We ran r2SCAN+rVV10 on the (0001) surface plane of MnS2 (manganese sulfide) (space group R-3m) and found that its surface energy is 0.2 J m-2. When Nb4Ge3 (niobium germanide) (space group I222) is calculated with r2SCAN, the ρ is 8.37 g/cm³, the E_compound − E_competing phases is 24 meV per atom, the energy of cohesion is 5.83 eV/atom and the Fermi-level density of states is 0.53 per eV per atom.